DFT results

* Cu$_{4}$Si (No. 198): r²SCAN density 8.01 g/cm³, energy above competing phases -8 meV/atom, states at Fermi level 0.26 per eV per atom [experiment: Cu4Si (phase not stated): density = 7.53 g/cm³]
* HgIn$_{2}$Se$_{3}$S (No. 166): r²SCAN+rVV10 density 6.48 g/cm³, energy above competing phases 10 meV/atom, cohesive energy 3.04 eV/atom